Simulation summary

* solid Hf(C6H6NO)2(NMe2)2 (C6H6NO has SMILES Cc1cccc([O-])n1), molecular solid, P-1, 2 f.u. per primitive cell, assumed isostructural with the titanium analogue: rev-vdW-DF2 average Hf-O bond distance 2.131 Å, average Hf-N bond distance 2.202 Å, shortest non-bonded C...H distance between molecules 2.54 Å, shortest non-bonded O...H distance between molecules 2.42 Å, smallest intermolecular H–H separation 2.26 Å
* solid Hf(C8H14NO2)2(OtBu)2 (C8H14NO2 has SMILES CC1(C)COC(C(C)(C)[O-])=N1), molecular crystal, space group P21/c, Z = 4 in the primitive cell: rev-vdW-DF2 average Hf-O bond distance 2.009 Å, average Hf-N bond distance 2.367 Å, shortest non-bonded C...H distance between molecules 2.72 Å, smallest intermolecular H–H separation 2.22 Å, shortest non-bonded O...H distance between molecules 2.65 Å